Simulation summary

TASK gives the V_S + 2H defect close to the a-HfO2/1L-WS2 interface (1L-WS2 side of interface 1, defect-interface separation 1.5 Å) (remark: one site in one model; one charge is only metastable; its depth differs with its charge; the same calculation in HSE06 missed its lab check) a transition level above valence band of monolayer WS2 (0/-1) of 1.81 eV.